{"formula": "monoclinic ordered La2Se1.5S1.5", "sg": "Pm, no. 6", "case": "m/n superlattice, m = 1, n = 1", "xc": "PBEsol+D3(BJ)", "remark": "doubtful: it includes the strain energy of another functional's geometry", "E_f [eV/atom]": -2.10}
{"formula": "MoWAl10", "sg": "P321", "case": "2 + 2 superlattice", "xc": "DFT-HSE06", "E_f [eV/atom]": -0.23}
{"formula": "orthorhombic Ni3Cu3Rh2", "sg": "Pmmn, no. 59", "case": "m/n superlattice, m = 2, n = 2", "xc": "DFT-PBEsol", "E_f [eV/atom]": 0.07}
{"formula": "La2Y2PTeSe2", "sg": "Pm", "case": "1 + 1 superlattice", "xc": "DFT-PBEsol", "E_f [eV/atom]": -1.78}
{"formula": "trigonal CdAgNaS2", "sg": "P3m1, no. 156", "xc": "r²SCAN-L", "E_f [eV/atom]": -0.74}
{"formula": "monoclinic Pd4La2Sb2AsP", "sg": "P21/m, no. 11", "case": "m/n superlattice, m = 2, n = 2", "xc": "DFT-HSE06", "E_f [eV/atom]": -1.14}
{"formula": "cubic CuInRb2Cl6", "sg": "Fm-3m, no. 225", "xc": "DFT-PBEsol", "E_f [eV/atom]": -1.39}
{"formula": "Fe4Ti2SiGe", "sg": "P4/mmm", "case": "1 + 1 superlattice", "xc": "DFT-PBEsol", "E_f [eV/atom]": -0.69}
{"formula": "triclinic GaNi2SiGe2", "sg": "P1, no. 1", "xc": "DFT-r2SCAN", "E_f [eV/atom]": -0.22}
{"formula": "tetragonal CdCoAuTa", "sg": "I-4m2, no. 119", "xc": "DFT-r2SCAN", "remark": "doubtful: it includes the strain energy of another functional's geometry", "E_f [eV/atom]": 0.15}
{"formula": "Ge2AsP", "sg": "Aem2", "case": "4 + 4 superlattice", "xc": "DFT-r2SCAN", "E_f [eV/atom]": 0.09}
{"formula": "hexagonal potassium aluminate (KAlO2)", "sg": "P63/mmc, no. 194", "measured": "KAlO2 (Pbca): formation enthalpy -1141 kJ/mol (298 K)", "xc": "MACE-MPA-0 (machine-learned potential)", "E_f [eV/atom]": -2.46}